Computed values

[HSE06 on r²SCAN geometries] SiC (P6₃mc, no. 186), fluorine on the carbon sublattice at the C core of a basal 30° Shockley partial, 4H polytype, Burgers vector 1/3⟨1-100⟩, line along ⟨11-20⟩, glide plane (0001), core structure: glide set, with its core atoms paired along the line, one defect per 12.3 Å of line (remark: not checked against measurements): thermodynamically stable defect charge state at the core, midgap Fermi level = 1 e, thermodynamically stable defect charge state in bulk, midgap Fermi level = 1 e, core-site defect level (+2/+1) above bulk Ev = 0.98 eV, core-site defect level (+1/-1) above bulk Ev = 1.88 eV, (+3/+1) transition level above the bulk valence band maximum for the defect in bulk material = 1.12 eV, (+1/0) transition level above the bulk valence band maximum for the defect in bulk material = 2.88 eV